Computed values

Calculations on TiVTa2O8 in Imm2 with PBEsol yield an energy of mixing from TiTaO4 and VTaO4 in the I41md structure of -7.840 meV/atom, a Poisson's ratio (Hill average) of 0.305, a longitudinal speed of sound in a polycrystal of 6.993 km/s, a transverse speed of sound in a polycrystal of 3.705 km/s and an elastic Debye temperature of 554.3 K.